First-principles data

Q: What does PBEsol give for rhombohedral AgLaPtAu [R3m]?
A: The volume is 21.6 Å³/atom.